First-principles data

Within HSE06 on r²SCAN geometries, a Ga atom (bonded to 5 O; 3.64 Å from the defect) at an O vacancy (charge 0; the missing O was bonded to 2 In, 1 Ga and 1 Zn; nearest metals Ga at 1.5 Å, Zn at 1.8 Å, In at 2.0 Å, In at 2.5 Å and Zn at 3.3 Å) in melt-quenched amorphous InGaZnO₄ (quench rate 3 K/ps) (remark: such values missed their lab check; a learned potential made the glass) is found to have a ⁷¹Ga quadrupole coupling constant (C_Q) of 13.7 MHz.